Relaxed structures from a DFT study of a Si vacancy near the interface of SiO2 on 4H-SiC(11-20)

They can include metastable forms and reference structures, such as a clean host or a free molecule. Learned potentials proposed many of the starting structures, and made any amorphous part.

A periodic cell (C80H4O57Si105, net moment 2 μB), relaxed in HSE06:
246
Lattice="10.6618 0 0 0 10.0772 0 0.455 0.5969 26.1351" pbc="T T T"
C 8.124 2.122 0.547
Si 2.819 0.158 0.641
C 2.846 2.082 0.606
C 6.435 9.528 0.626
Si 8.137 0.217 0.734
Si 4.591 5.194 0.741
C 4.569 7.083 0.672
Si 6.361 7.629 0.679
Si 1.044 2.64 0.783
Si 6.351 2.733 0.792
C 0.955 4.537 0.795
C 6.355 4.603 0.841
Si 9.943 5.359 0.805
C 10.069 7.228 0.754
C 1.097 9.519 0.764
Si 1.194 7.676 0.907
Si 0.147 0.176 2.238
Si 5.469 0.154 2.177
Si 3.72 2.672 2.206
Si 9.044 2.735 2.151
C 7.291 7.115 2.236
Si 9.068 7.778 2.246
C 3.695 9.622 2.211
C 9.036 9.665 2.244
C 5.484 2.042 2.279
C 0.143 2.061 2.276
C 3.706 4.556 2.258
C 9.049 4.627 2.284
Si 1.934 5.167 2.303
Si 7.272 5.232 2.325
Si 3.74 7.718 2.263
C 2.005 7.037 2.386
C 8.161 2.095 3.73
C 6.378 9.624 3.739
Si 2.823 0.171 3.764
Si 8.15 0.202 3.77
C 2.821 2.063 3.762
Si 1.041 2.684 3.808
Si 6.378 2.688 3.8
C 1.041 4.566 3.83
C 6.373 4.579 3.824
Si 4.601 5.204 3.795
Si 9.937 5.221 3.815
C 4.634 7.104 3.787
C 9.938 7.121 3.792
Si 1.058 7.724 3.835
Si 6.401 7.74 3.777
C 1.05 9.614 3.775
Si 0.159 0.172 5.318
Si 5.484 0.173 5.299
C 0.169 2.063 5.342
C 5.49 2.064 5.335
Si 3.715 2.686 5.317
Si 9.054 2.702 5.293
C 3.711 4.576 5.329
C 9.046 4.589 5.334
Si 1.939 5.206 5.348
Si 7.27 5.221 5.338
C 7.276 7.117 5.319
Si 3.72 7.727 5.319
Si 9.047 7.742 5.323
C 3.71 9.616 5.306
C 9.038 9.632 5.305
C 1.944 7.101 5.358
Si 8.146 0.183 6.837
C 8.163 2.074 6.822
C 4.606 7.101 6.849
C 6.367 9.635 6.849
Si 2.826 0.166 6.857
C 2.859 2.06 6.882
Si 1.062 2.685 6.887
Si 6.395 2.705 6.859
C 1.051 4.575 6.879
C 6.379 4.586 6.855
Si 4.603 5.206 6.861
Si 9.94 5.218 6.86
C 9.935 7.116 6.859
Si 1.052 7.731 6.878
Si 6.376 7.738 6.854
C 1.042 9.619 6.86
Si 5.5 0.214 8.411
C 0.155 2.059 8.422
Si 3.761 2.689 8.44
Si 9.031 2.703 8.366
C 3.709 4.565 8.394
C 9.049 4.583 8.377
Si 1.939 5.201 8.412
Si 7.273 5.194 8.379
C 1.941 7.101 8.407
C 7.262 7.095 8.384
Si 3.724 7.714 8.389
Si 9.032 7.736 8.39
C 3.718 9.621 8.394
C 9.009 9.635 8.386
Si 10.796 10.245 8.395
C 5.617 2.158 8.511
C 6.57 2.838 9.552
C 7.946 2.155 9.843
C 6.401 4.37 9.867
C 1.042 4.557 9.941
Si 4.625 5.12 9.924
Si 9.928 5.2 9.915
C 4.614 7.038 9.907
C 9.926 7.098 9.915
Si 1.038 7.715 9.934
Si 6.363 7.71 9.912
C 1.009 9.611 9.929
C 6.328 9.601 9.926
Si 2.793 10.227 9.927
Si 8.065 10.288 9.896
C 2.869 2.039 9.971
Si 1.048 2.674 9.973
Si 8.909 2.696 11.41
C 9.025 4.569 11.435
Si 7.238 5.137 11.428
C 7.256 7.059 11.423
Si 3.691 7.656 11.427
Si 9.024 7.724 11.436
C 8.963 9.632 11.424
Si 5.358 10.207 11.432
C 10.709 2.064 11.481
C 3.728 4.505 11.467
Si 1.942 5.161 11.474
C 1.92 7.056 11.458
C 3.621 9.531 11.459
Si 10.75 10.243 11.456
Si 3.81 2.6 11.559
C 2.703 1.992 12.943
C 7.944 2.046 12.924
Si 9.931 5.217 12.946
C 4.621 7.014 12.907
Si 6.348 7.719 12.935
Si 0.971 2.699 13.037
C 1.065 4.596 13.039
C 6.354 4.577 13.006
Si 4.579 5.145 13.01
C 9.928 7.102 12.98
Si 1.052 7.718 12.997
C 0.96 9.594 12.991
C 6.249 9.629 12.977
Si 2.727 10.192 12.992
Si 8.021 10.226 12.951
Si 6.165 2.717 13.074
Si 8.882 2.723 14.382
C 9.002 4.6 14.441
Si 3.831 7.663 14.401
C 8.934 9.55 14.429
C 10.639 2.019 14.54
Si 3.501 2.575 14.482
Si 7.259 5.298 14.473
C 2.045 7.19 14.527
C 7.229 7.155 14.488
Si 8.987 7.692 14.497
C 3.679 9.501 14.489
Si 10.644 10.198 14.477
C 5.289 2.03 14.644
C 3.695 4.481 14.595
Si 1.963 5.309 14.592
Si 5.403 10.211 14.587
H 8.445 9.921 15.336
H 2.777 2.113 15.682
O 4.735 7.251 15.735
O 0.922 5.041 15.812
O 6.405 4.975 15.825
O 9.669 6.909 15.816
O 0.511 9.449 15.829
O 3.012 9.467 15.791
O 6.169 9.453 15.827
O 8.37 2.336 15.91
O 10.902 2.427 15.923
O 5.397 2.67 15.943
Si 9.978 5.3 15.879
Si 1.739 8.398 15.947
Si 4.955 4.274 16.003
Si 6.269 7.811 15.966
Si 9.601 2.802 16.888
O 9.537 4.417 17.175
O 1.623 7.618 17.345
O 4.351 4.641 17.44
O 6.922 7.485 17.42
O 9.62 2.076 18.296
Si 1.703 7.815 18.943
Si 7.148 8.115 18.91
Si 4.54 4.312 19.001
O 8.586 8.871 18.974
O 5.839 9.039 19.145
O 3.272 8.086 19.211
O 3.977 2.855 19.315
O 0.599 8.932 19.34
O 6.101 4.348 19.381
O 3.751 10.472 19.627
O 1.385 6.502 19.843
Si 9.302 2.135 19.876
O 3.734 5.367 19.891
Si 4.393 9.04 19.856
Si 9.81 9.226 19.994
O 7.761 2.488 20.143
O 7.192 7.079 20.139
Si 3.312 1.766 20.269
O 1.72 1.988 20.277
O 9.665 0.684 20.428
O 10.179 3.216 20.689
Si 6.871 3.719 20.658
Si 2.453 5.731 20.796
Si 0.987 2.996 21.303
O 7.734 4.885 21.345
O 1.741 4.418 21.387
O 9.724 8.448 21.398
O 4.571 8.66 21.415
Si 7.174 6.372 21.592
O 3.735 1.797 21.824
O 5.82 3.253 21.767
O 3.011 6.624 22.031
O 5.658 6.389 22.167
Si 4.401 7.384 22.391
Si 5.017 2.221 22.689
O 8.114 7.031 22.727
O 1.004 2.338 22.791
Si 8.997 8.376 22.829
O 5.923 0.945 23.017
O 8.005 9.598 23.161
O 4.404 7.902 23.917
Si 7.212 0.68 23.954
O 8.101 2.036 23.966
O 10.142 8.294 23.978
O 4.555 2.913 24.06
O 10.059 3.786 24.087
Si 0.876 3.148 24.181
O 2.246 4.024 24.364
O 7.613 4.566 24.47
Si 8.666 3.313 24.783
Si 3.659 3.671 25.147
Si 3.975 8.354 25.395
Si 10.32 8.984 25.422
O 6.502 10.484 25.412
Si 7.788 5.796 25.537
O 7.466 7.415 25.49
O 3.89 9.989 25.506
O 0.789 2.458 25.649
O 4.337 5.096 25.56
O 0.985 9.957 25.557
O 9.168 10.116 25.551
O 9.396 5.654 25.709
O 2.49 7.748 25.725
H 6.033 2.894 25.763
H 1.935 5.532 26.06

A periodic cell (C80H4O57Si105, net moment 4 μB), relaxed in HSE06:
246
Lattice="10.6618 0 0 0 10.0772 0 0.455 0.5969 26.1351" pbc="T T T"
C 8.104 2.115 0.535
Si 2.799 0.153 0.631
C 2.825 2.076 0.592
C 6.415 9.52 0.615
Si 8.117 0.211 0.725
Si 4.572 5.189 0.733
C 4.55 7.077 0.666
C 10.051 7.222 0.749
Si 6.343 7.621 0.67
Si 1.024 2.636 0.775
Si 6.331 2.727 0.772
C 0.935 4.532 0.789
C 6.337 4.597 0.83
Si 9.923 5.353 0.798
C 1.078 9.514 0.756
Si 1.175 7.671 0.9
Si 9.021 2.728 2.141
Si 5.449 0.147 2.162
Si 0.127 0.171 2.229
Si 3.697 2.666 2.188
C 3.685 4.551 2.249
C 7.272 7.108 2.226
Si 9.048 7.772 2.239
C 3.674 9.616 2.2
C 9.015 9.658 2.235
C 5.46 2.035 2.254
C 0.119 2.055 2.264
C 9.028 4.62 2.276
Si 1.913 5.161 2.296
Si 7.252 5.226 2.316
Si 3.72 7.712 2.255
C 1.985 7.031 2.38
C 2.793 2.059 3.74
C 8.133 2.087 3.717
C 6.356 9.615 3.724
Si 2.801 0.167 3.751
Si 8.126 0.194 3.761
Si 1.013 2.679 3.794
Si 6.352 2.682 3.771
C 1.018 4.561 3.823
C 6.349 4.572 3.814
Si 4.579 5.199 3.786
Si 9.913 5.214 3.81
C 4.614 7.099 3.778
C 9.917 7.115 3.786
Si 1.037 7.72 3.828
Si 6.38 7.732 3.766
C 1.028 9.609 3.766
Si 0.132 0.167 5.308
Si 5.465 0.167 5.282
C 0.124 2.057 5.32
C 5.465 2.061 5.295
Si 3.686 2.682 5.29
Si 9.017 2.692 5.284
C 3.689 4.572 5.32
C 9.019 4.579 5.33
Si 1.915 5.204 5.34
Si 7.245 5.209 5.331
C 1.924 7.099 5.35
C 7.256 7.102 5.305
Si 3.701 7.724 5.31
Si 9.024 7.734 5.315
C 3.689 9.614 5.293
C 9.013 9.625 5.299
Si 2.796 0.168 6.836
Si 8.126 0.169 6.839
C 2.782 2.062 6.822
C 8.128 2.065 6.828
Si 6.363 2.698 6.832
C 4.585 7.099 6.843
C 9.916 7.104 6.848
Si 6.36 7.727 6.834
C 1.019 9.615 6.848
C 6.354 9.605 6.821
Si 1.014 2.688 6.851
C 1.021 4.575 6.869
C 6.355 4.581 6.862
Si 4.578 5.205 6.856
Si 9.913 5.212 6.856
Si 1.028 7.728 6.868
C 5.343 1.987 8.188
C 10.798 2.067 8.394
Si 3.654 2.696 8.376
Si 9.019 2.703 8.359
C 3.682 4.578 8.391
C 9.022 4.585 8.386
Si 1.906 5.208 8.404
Si 7.256 5.221 8.377
C 1.911 7.1 8.399
C 7.254 7.123 8.371
Si 3.685 7.723 8.373
Si 9.029 7.73 8.381
C 3.672 9.602 8.375
C 9.017 9.61 8.371
Si 5.45 10.227 8.361
Si 10.789 10.25 8.387
C 8.338 1.995 9.918
C 2.78 2.057 9.905
C 1.022 4.576 9.944
C 6.36 4.808 9.935
Si 4.561 5.21 9.928
Si 9.911 5.21 9.923
C 4.58 7.114 9.899
C 9.918 7.104 9.92
Si 1.026 7.732 9.932
Si 6.364 7.731 9.915
C 1.008 9.625 9.931
C 6.342 9.648 9.917
Si 2.788 10.239 9.917
Si 8.134 10.234 9.915
Si 1.003 2.688 9.952
Si 3.64 2.693 11.437
Si 3.694 7.713 11.431
C 10.775 2.084 11.524
Si 8.998 2.704 11.484
C 3.687 4.569 11.463
C 9.033 4.586 11.462
Si 1.919 5.212 11.48
Si 7.264 5.217 11.487
C 1.921 7.103 11.461
C 7.283 7.124 11.452
Si 9.054 7.736 11.464
C 3.667 9.595 11.455
C 9.008 9.614 11.459
Si 5.435 10.238 11.47
Si 10.778 10.261 11.476
C 5.317 1.99 11.709
C 2.719 2.037 12.926
C 4.648 7.036 12.898
C 8.078 2.047 13.002
C 6.376 4.575 13.026
Si 4.595 5.16 13.007
Si 9.95 5.235 12.975
C 9.954 7.114 13.006
Si 1.071 7.747 13.013
Si 6.383 7.74 12.964
C 0.996 9.622 13.009
C 6.305 9.621 12.998
Si 2.763 10.235 12.989
Si 8.08 10.223 12.985
Si 1.008 2.729 13.076
Si 6.331 2.696 13.082
C 1.078 4.625 13.054
Si 3.563 2.597 14.445
Si 8.973 2.733 14.447
Si 3.859 7.687 14.395
C 9.034 4.613 14.479
Si 7.283 5.304 14.503
C 2.076 7.212 14.531
C 7.26 7.16 14.509
Si 9.019 7.704 14.527
C 3.714 9.53 14.486
C 8.984 9.559 14.466
Si 10.693 10.219 14.509
C 10.714 2.041 14.601
C 5.352 2.052 14.617
C 3.722 4.5 14.592
Si 1.992 5.332 14.598
Si 5.444 10.227 14.585
H 8.491 9.936 15.369
H 2.855 2.096 15.638
O 4.757 7.27 15.73
O 0.96 5.064 15.823
O 9.7 6.926 15.849
O 3.055 9.485 15.792
O 6.197 9.468 15.836
O 5.444 2.688 15.917
O 6.426 4.996 15.857
Si 10.016 5.32 15.911
O 0.558 9.467 15.858
O 8.448 2.35 15.969
O 0.326 2.439 15.986
Si 4.978 4.284 16.002
Si 6.291 7.825 15.975
Si 1.783 8.415 15.957
Si 9.681 2.818 16.942
O 9.602 4.436 17.215
O 1.662 7.626 17.35
O 4.35 4.629 17.434
O 6.928 7.496 17.433
O 9.684 2.086 18.343
Si 1.714 7.807 18.95
Si 7.15 8.127 18.921
Si 4.539 4.293 18.994
O 8.59 8.879 18.984
O 3.285 8.06 19.235
O 5.841 9.052 19.155
O 3.984 2.83 19.293
O 0.606 8.922 19.347
O 6.101 4.332 19.373
O 3.72 10.452 19.625
O 1.386 6.486 19.834
Si 9.313 2.129 19.91
O 3.73 5.337 19.892
Si 4.394 9.036 19.867
Si 9.818 9.219 20.004
O 7.766 2.478 20.143
O 7.188 7.084 20.145
Si 3.302 1.758 20.256
O 1.712 2.001 20.269
O 9.673 0.674 20.456
O 10.169 3.212 20.74
Si 6.87 3.709 20.653
Si 2.453 5.721 20.793
Si 0.99 2.994 21.317
O 7.729 4.88 21.336
O 1.738 4.418 21.403
O 9.723 8.427 21.399
O 4.58 8.664 21.425
Si 7.168 6.365 21.591
O 3.73 1.794 21.809
O 5.818 3.245 21.762
O 3.01 6.625 22.019
O 5.651 6.38 22.165
Si 4.398 7.38 22.39
Si 5.008 2.216 22.68
O 8.105 7.02 22.73
O 1.015 2.322 22.798
Si 8.988 8.365 22.827
O 5.909 0.938 23.01
O 7.994 9.589 23.15
Si 7.199 0.671 23.944
O 4.394 7.891 23.918
O 8.088 2.028 23.956
O 4.534 2.912 24.045
O 10.13 8.284 23.977
O 10.045 3.776 24.072
Si 0.862 3.141 24.179
O 2.226 4.027 24.363
O 7.599 4.559 24.46
Si 8.652 3.305 24.771
Si 3.641 3.668 25.137
Si 3.958 8.347 25.391
Si 10.303 8.977 25.418
O 6.485 10.476 25.401
Si 7.772 5.79 25.527
O 7.449 7.408 25.481
O 3.871 9.983 25.497
O 9.149 10.109 25.543
O 0.767 2.452 25.644
O 4.321 5.091 25.551
O 0.966 9.952 25.55
H 6.02 2.892 25.738
O 9.379 5.645 25.701
O 2.472 7.742 25.719
H 1.917 5.525 26.054

A periodic cell (C80H4O57Si105, charge -1, net moment 3 μB), relaxed in HSE06:
246
Lattice="10.6618 0 0 0 10.0772 0 0.455 0.5969 26.1351" pbc="T T T"
C 8.104 2.114 0.539
Si 2.8 0.15 0.639
C 2.825 2.075 0.596
C 6.415 9.519 0.622
Si 8.117 0.209 0.733
Si 4.572 5.187 0.742
C 4.55 7.075 0.669
Si 6.343 7.62 0.679
Si 1.024 2.634 0.784
Si 6.33 2.725 0.782
C 0.935 4.53 0.793
C 6.336 4.595 0.836
Si 9.923 5.351 0.808
C 10.05 7.22 0.752
C 1.078 9.512 0.761
Si 1.174 7.669 0.907
Si 5.449 0.145 2.173
Si 0.127 0.168 2.238
Si 3.697 2.664 2.199
Si 9.021 2.726 2.153
C 7.272 7.106 2.23
Si 9.047 7.77 2.248
C 3.674 9.614 2.204
C 9.016 9.656 2.239
C 5.46 2.033 2.258
C 0.119 2.052 2.268
C 3.684 4.549 2.253
C 9.028 4.618 2.281
Si 1.912 5.159 2.305
Si 7.251 5.223 2.327
Si 3.72 7.71 2.264
C 1.985 7.029 2.383
C 2.793 2.057 3.744
C 8.132 2.085 3.72
C 6.356 9.613 3.729
Si 2.801 0.165 3.762
Si 8.126 0.193 3.77
Si 1.013 2.676 3.805
Si 6.351 2.679 3.785
C 1.017 4.559 3.827
C 6.349 4.57 3.819
Si 4.579 5.196 3.797
Si 9.912 5.211 3.82
C 4.614 7.096 3.781
C 9.918 7.112 3.789
Si 1.037 7.717 3.837
Si 6.38 7.73 3.776
C 1.028 9.606 3.77
Si 0.131 0.166 5.318
Si 5.466 0.169 5.297
C 0.123 2.055 5.323
C 5.468 2.06 5.302
Si 3.689 2.678 5.304
Si 9.014 2.689 5.297
C 3.688 4.57 5.323
C 9.018 4.577 5.333
Si 7.242 5.204 5.345
C 7.255 7.099 5.309
Si 3.702 7.722 5.32
Si 9.023 7.732 5.324
C 3.689 9.611 5.297
C 9.013 9.622 5.301
Si 1.916 5.2 5.35
C 1.924 7.096 5.353
Si 2.798 0.169 6.846
Si 8.123 0.17 6.848
C 2.783 2.061 6.828
C 8.127 2.062 6.828
C 4.585 7.095 6.845
Si 6.362 7.723 6.848
C 6.353 9.604 6.829
Si 1.015 2.684 6.863
Si 6.354 2.688 6.866
C 1.02 4.573 6.871
C 6.354 4.574 6.864
Si 4.581 5.199 6.866
Si 9.91 5.207 6.867
C 9.916 7.102 6.85
Si 1.027 7.726 6.875
C 1.019 9.613 6.851
C 5.374 2 8.247
C 10.791 2.066 8.393
Si 3.681 2.685 8.387
Si 9.001 2.692 8.383
C 3.681 4.572 8.39
C 9.022 4.578 8.386
Si 1.912 5.202 8.408
Si 7.244 5.193 8.402
C 1.913 7.097 8.399
C 7.254 7.104 8.37
Si 3.689 7.72 8.381
Si 9.02 7.727 8.385
C 3.677 9.601 8.377
C 9.011 9.609 8.374
Si 5.458 10.245 8.382
Si 10.781 10.251 8.392
C 8.268 2.01 9.916
C 2.776 2.054 9.903
C 1.021 4.573 9.943
C 6.359 4.72 9.934
Si 4.587 5.183 9.926
Si 9.908 5.204 9.922
C 4.579 7.094 9.897
C 9.917 7.1 9.918
Si 1.024 7.729 9.931
Si 6.362 7.71 9.913
C 1.006 9.621 9.929
C 6.341 9.612 9.915
Si 2.788 10.239 9.916
Si 8.111 10.252 9.914
Si 1.002 2.683 9.951
Si 3.664 2.682 11.426
C 7.283 7.104 11.448
Si 3.698 7.709 11.42
C 3.671 9.592 11.449
Si 5.442 10.253 11.449
C 10.767 2.084 11.521
Si 8.979 2.694 11.458
C 3.686 4.562 11.46
C 9.032 4.579 11.458
Si 1.924 5.206 11.474
Si 7.252 5.19 11.46
C 1.922 7.1 11.457
Si 9.045 7.734 11.457
C 9.002 9.614 11.451
Si 10.77 10.262 11.469
C 5.347 2.002 11.649
C 2.717 2.036 12.914
C 4.649 7.032 12.892
Si 6.385 7.736 12.947
C 8.078 2.043 12.999
Si 6.327 2.689 13.043
C 1.076 4.622 13.05
C 6.376 4.571 13.022
Si 4.597 5.154 12.994
Si 9.946 5.23 12.963
C 9.953 7.111 13
Si 1.069 7.745 13.003
C 0.995 9.62 13.003
C 6.305 9.618 12.986
Si 2.764 10.236 12.976
Si 8.078 10.224 12.975
Si 1.007 2.724 13.063
Si 3.566 2.593 14.425
Si 8.969 2.73 14.436
Si 3.859 7.686 14.382
C 9.032 4.611 14.474
Si 7.279 5.3 14.49
C 2.076 7.21 14.525
C 7.26 7.159 14.502
Si 9.018 7.702 14.515
C 3.714 9.527 14.475
C 8.984 9.557 14.459
Si 10.692 10.219 14.498
C 10.712 2.04 14.594
C 5.355 2.051 14.592
C 3.721 4.499 14.584
Si 1.991 5.328 14.586
Si 5.445 10.229 14.562
H 8.49 9.935 15.361
H 2.866 2.095 15.626
O 4.755 7.273 15.726
O 0.96 5.068 15.819
O 9.697 6.927 15.845
O 3.055 9.486 15.784
O 6.193 9.472 15.826
O 5.453 2.687 15.899
O 6.426 5.002 15.854
Si 10.015 5.321 15.897
Si 1.784 8.417 15.94
O 0.557 9.469 15.853
O 0.331 2.437 15.982
O 8.451 2.351 15.968
Si 4.982 4.279 15.981
Si 6.289 7.83 15.956
Si 9.686 2.824 16.928
O 9.608 4.44 17.21
O 1.666 7.636 17.344
O 4.357 4.618 17.424
O 6.921 7.507 17.427
O 9.689 2.097 18.339
Si 1.715 7.81 18.939
Si 7.148 8.131 18.91
Si 4.543 4.292 18.98
O 8.588 8.883 18.987
O 3.285 8.06 19.241
O 5.842 9.06 19.163
O 3.994 2.83 19.299
O 0.607 8.924 19.349
O 6.103 4.337 19.375
O 3.714 10.453 19.629
O 1.387 6.489 19.826
Si 9.318 2.137 19.901
O 3.73 5.336 19.881
Si 4.393 9.039 19.867
Si 9.819 9.226 20.001
O 7.77 2.484 20.144
O 7.186 7.087 20.136
Si 3.306 1.762 20.259
O 1.717 2.007 20.273
O 9.676 0.681 20.45
O 10.172 3.218 20.739
Si 6.872 3.713 20.652
Si 2.456 5.725 20.782
Si 0.992 3.001 21.318
O 7.729 4.886 21.335
O 1.741 4.425 21.399
O 9.726 8.44 21.401
O 4.577 8.671 21.429
Si 7.168 6.373 21.584
O 3.735 1.795 21.812
O 5.822 3.247 21.764
O 3.013 6.627 22.011
O 5.652 6.388 22.161
Si 4.397 7.385 22.391
Si 5.011 2.22 22.685
O 8.106 7.029 22.721
O 1.017 2.33 22.799
Si 8.989 8.373 22.828
O 5.912 0.943 23.016
O 7.993 9.595 23.151
O 4.388 7.891 23.919
Si 7.202 0.675 23.953
O 8.09 2.032 23.959
O 4.534 2.917 24.046
O 10.128 8.288 23.979
O 10.045 3.776 24.076
Si 0.864 3.145 24.185
O 2.229 4.029 24.365
O 7.602 4.562 24.463
Si 8.653 3.307 24.782
Si 3.642 3.667 25.146
Si 3.957 8.345 25.398
Si 10.3 8.977 25.426
O 6.486 10.476 25.405
Si 7.771 5.789 25.537
O 7.448 7.407 25.484
O 3.87 9.982 25.499
O 9.146 10.109 25.545
O 0.77 2.453 25.646
O 4.322 5.091 25.555
O 0.962 9.953 25.554
H 6.023 2.896 25.742
O 9.38 5.644 25.707
O 2.469 7.743 25.72
H 1.916 5.525 26.059

A periodic cell (C80H4O57Si105, charge -1, net moment 1 μB), relaxed in HSE06:
246
Lattice="10.6618 0 0 0 10.0772 0 0.455 0.5969 26.1351" pbc="T T T"
C 8.105 2.111 0.537
Si 2.8 0.146 0.636
C 2.826 2.07 0.593
C 6.416 9.515 0.619
Si 8.118 0.205 0.731
Si 4.573 5.183 0.739
C 4.551 7.071 0.667
C 10.051 7.216 0.75
Si 6.344 7.616 0.676
Si 1.024 2.63 0.781
Si 6.331 2.722 0.778
C 0.936 4.526 0.792
C 6.338 4.591 0.834
Si 9.923 5.347 0.806
C 1.079 9.508 0.759
Si 1.175 7.665 0.905
Si 5.449 0.141 2.17
Si 0.128 0.164 2.235
Si 3.698 2.66 2.196
Si 9.022 2.723 2.15
C 7.273 7.102 2.227
Si 9.048 7.766 2.246
C 3.674 9.61 2.201
C 9.016 9.652 2.237
C 0.12 2.049 2.266
C 5.461 2.029 2.255
C 3.686 4.545 2.251
C 9.029 4.614 2.28
Si 1.913 5.155 2.303
Si 7.252 5.219 2.325
Si 3.72 7.706 2.262
C 1.986 7.025 2.381
C 2.794 2.052 3.741
C 8.133 2.082 3.718
C 6.357 9.609 3.725
Si 2.802 0.16 3.759
Si 8.127 0.189 3.768
Si 1.013 2.673 3.802
Si 6.352 2.676 3.78
C 1.018 4.555 3.825
C 6.351 4.566 3.818
Si 4.58 5.192 3.795
Si 9.913 5.207 3.819
C 4.614 7.092 3.779
C 9.918 7.108 3.787
Si 1.038 7.713 3.835
Si 6.381 7.725 3.774
C 1.028 9.602 3.768
Si 0.131 0.162 5.316
Si 5.466 0.161 5.292
C 0.124 2.051 5.321
C 5.467 2.054 5.296
Si 3.688 2.675 5.299
Si 9.016 2.686 5.295
C 3.689 4.566 5.321
C 9.02 4.573 5.333
Si 1.916 5.196 5.349
Si 7.244 5.2 5.347
C 7.257 7.093 5.306
Si 3.702 7.717 5.319
Si 9.024 7.727 5.323
C 3.689 9.607 5.294
C 9.012 9.618 5.299
C 1.925 7.092 5.351
Si 2.796 0.162 6.843
Si 8.124 0.165 6.847
C 2.782 2.056 6.823
C 8.128 2.059 6.829
Si 6.361 2.691 6.846
C 4.586 7.09 6.843
C 9.916 7.1 6.849
Si 6.365 7.713 6.847
C 1.018 9.609 6.849
C 6.354 9.595 6.822
Si 1.013 2.682 6.861
C 1.022 4.57 6.871
C 6.356 4.571 6.866
Si 4.582 5.194 6.866
Si 9.909 5.205 6.869
Si 1.027 7.722 6.875
C 5.347 1.973 8.194
C 10.793 2.064 8.393
Si 3.664 2.689 8.382
Si 9.005 2.696 8.383
C 3.685 4.569 8.393
C 9.024 4.578 8.387
Si 1.914 5.2 8.411
Si 7.236 5.182 8.425
C 1.912 7.094 8.399
C 7.256 7.099 8.369
Si 3.688 7.71 8.383
Si 9.019 7.723 8.386
C 3.672 9.592 8.374
C 9.011 9.607 8.374
Si 5.453 10.217 8.371
Si 10.782 10.249 8.392
C 8.278 2.01 9.917
C 2.779 2.053 9.904
C 1.024 4.573 9.944
C 6.364 4.674 9.941
Si 4.611 5.173 9.932
Si 9.909 5.204 9.924
C 4.579 7.091 9.897
C 9.918 7.101 9.919
Si 1.024 7.728 9.932
Si 6.363 7.704 9.914
C 1.007 9.621 9.929
C 6.34 9.616 9.912
Si 2.789 10.237 9.916
Si 8.113 10.251 9.914
Si 1.004 2.684 9.953
Si 3.665 2.688 11.43
Si 7.243 5.186 11.446
Si 3.7 7.707 11.419
C 3.673 9.593 11.449
C 10.769 2.085 11.522
Si 8.981 2.7 11.46
C 3.687 4.565 11.461
C 9.033 4.583 11.459
Si 1.927 5.208 11.476
C 1.922 7.101 11.458
C 7.285 7.108 11.451
Si 9.044 7.734 11.459
C 9.003 9.616 11.451
Si 5.442 10.254 11.451
Si 10.771 10.264 11.47
C 5.346 2.004 11.656
C 2.719 2.038 12.916
C 4.65 7.034 12.893
Si 6.387 7.738 12.947
C 8.079 2.047 12.999
Si 6.328 2.695 13.047
C 6.377 4.575 13.024
Si 4.599 5.156 12.996
Si 9.945 5.233 12.963
C 9.954 7.114 13.002
Si 1.07 7.747 13.004
C 0.996 9.622 13.003
C 6.306 9.621 12.986
Si 2.765 10.238 12.977
Si 8.078 10.227 12.975
Si 1.009 2.727 13.065
C 1.076 4.625 13.051
Si 3.568 2.596 14.428
Si 8.97 2.733 14.437
Si 3.86 7.688 14.383
C 9.033 4.614 14.476
Si 7.279 5.304 14.49
C 2.077 7.213 14.526
C 7.26 7.162 14.504
Si 9.018 7.705 14.517
C 3.715 9.53 14.476
C 8.985 9.56 14.459
Si 10.692 10.221 14.499
C 10.713 2.042 14.594
C 5.357 2.055 14.596
C 3.722 4.502 14.587
Si 1.992 5.331 14.588
Si 5.446 10.233 14.564
H 8.49 9.938 15.361
H 2.866 2.097 15.627
O 4.755 7.276 15.728
O 0.96 5.071 15.821
O 9.697 6.93 15.847
O 3.055 9.49 15.784
O 6.194 9.475 15.826
O 5.452 2.69 15.904
O 6.427 5.006 15.856
Si 10.015 5.324 15.898
Si 1.785 8.42 15.941
O 0.558 9.471 15.854
O 0.332 2.44 15.983
O 8.452 2.353 15.969
Si 4.983 4.282 15.983
Si 6.289 7.832 15.957
Si 9.687 2.826 16.929
O 9.609 4.442 17.212
O 1.668 7.638 17.345
O 4.356 4.62 17.427
O 6.919 7.512 17.429
O 9.692 2.098 18.339
Si 1.718 7.808 18.939
Si 7.147 8.135 18.911
Si 4.545 4.285 18.98
O 8.589 8.884 18.987
O 3.291 8.045 19.244
O 5.841 9.066 19.166
O 4.017 2.811 19.29
O 6.102 4.344 19.378
O 0.611 8.923 19.351
O 3.692 10.44 19.632
O 1.384 6.487 19.826
Si 9.318 2.136 19.9
O 3.718 5.312 19.887
Si 4.391 9.035 19.868
Si 9.822 9.225 20.001
O 7.769 2.484 20.14
O 7.185 7.09 20.137
Si 3.308 1.76 20.254
O 1.723 2.028 20.265
O 9.679 0.681 20.449
O 10.168 3.216 20.742
Si 6.873 3.714 20.651
Si 2.45 5.722 20.785
Si 0.989 3.005 21.32
O 7.732 4.887 21.333
O 1.724 4.434 21.415
O 9.728 8.438 21.4
O 4.58 8.669 21.43
Si 7.168 6.372 21.582
O 3.739 1.793 21.806
O 5.827 3.246 21.765
O 3.014 6.628 22.009
O 5.652 6.384 22.16
Si 4.399 7.382 22.389
Si 5.013 2.218 22.681
O 8.106 7.027 22.72
O 1.019 2.324 22.796
Si 8.99 8.37 22.826
O 5.913 0.939 23.013
O 7.995 9.592 23.149
O 4.39 7.886 23.918
Si 7.203 0.671 23.95
O 8.09 2.029 23.957
O 4.534 2.912 24.044
O 10.129 8.284 23.978
O 10.047 3.772 24.073
Si 0.865 3.14 24.182
O 2.23 4.024 24.363
O 7.603 4.558 24.461
Si 8.654 3.304 24.779
Si 3.643 3.663 25.143
Si 3.958 8.341 25.396
Si 10.301 8.973 25.424
O 6.487 10.471 25.402
Si 7.773 5.785 25.535
O 7.449 7.403 25.482
O 3.871 9.978 25.497
O 9.147 10.105 25.543
O 0.77 2.449 25.644
O 4.323 5.086 25.552
O 0.964 9.948 25.551
H 6.023 2.893 25.738
O 9.381 5.64 25.705
O 2.47 7.739 25.718
H 1.916 5.523 26.057
